WMoN2 [P63/mmc]; PET-OMAD-S (machine-learned potential); elastic modulus C44 239.4 GPa; VRH Poisson's ratio 0.257
Ga5PAs4 [R3m, #160]; MACE-MPA-0 (machine-learned potential); elastic modulus C44 32.21 GPa; VRH Poisson's ratio 0.275; HV (empirical estimate) 5.504 GPa; speed of sound (longitudinal, polycrystalline) 4.900 km s⁻¹; transverse acoustic velocity vT in polycrystalline form 2.729 km s⁻¹; θD^el 317.9 K
ScInO3 [R-3, #148]; MACE-MPA-0 (machine-learned potential); elastic modulus C44 70.23 GPa; VRH Poisson's ratio 0.310; speed of sound (longitudinal, polycrystalline) 6.843 km s⁻¹; transverse acoustic velocity vT in polycrystalline form 3.591 km s⁻¹; θD^el 513.4 K
AgCuAl [P3m1, #156]; EAM (force field); elastic modulus C44 32.80 GPa